With PBEsol on HSE06 geometries, we obtain for Pt on Hf's site in HfZrO4 in Pc (polar orthorhombic phase, Hf and Zr in alternate (001) planes, charge -3, spin 1/2, about C1 symmetry, nucleus: Pt with 3 O at 2.00 to 2.26 Å, 1 Zr at 2.77 Å and 1 Hf at 2.94 Å, part of the defect and with the most spin) (remark: transition-metal guests' couplings missed their lab check; this charge is never the stable one; much of the isotropic part may be the PAW potential's error; the orbital term is left out, and may be large) an isotropic hfcc for ¹⁹⁵Pt of 3412 MHz.